K<sub>2</sub>MnTe<sub>2</sub> in Ibam, #72, Sb<sub>Te</sub> defect, dopant: Sb, 12.5% by DFT (PBE) => net magnetic moment of the simulation cell (spin only) 19 Bohr magnetons, highest spin magnetic moment among all atomic sites 4.085 Bohr magnetons
B2 FeCo in Pm-3m, #221, Al<sub>Fe</sub> defect, 1 out of 16 by DFT (PBEsol) => net magnetic moment of the simulation cell (spin only) 67.57 Bohr magnetons, highest spin magnetic moment among all atomic sites 2.722 Bohr magnetons
SnGeSi2O8 in Cmm2, H substituting for O (next to 1 Ge, 1 Si and 1 Sn), 6.25% H by rSCAN (remark: doubtful) => net magnetic moment of the simulation cell (spin only) 0.249 Bohr magnetons, highest spin magnetic moment among all atomic sites 0.054 Bohr magnetons
ordered Sn<sub>0.75</sub>Si<sub>0.25</sub>O<sub>2</sub> in R-3, #148, N<sub>O</sub> defect (next to 3 Sn), 1 out of 16 by revPBE+D3(BJ) => net magnetic moment of the simulation cell (spin only) 1 Bohr magnetons, highest spin magnetic moment among all atomic sites 0.857 Bohr magnetons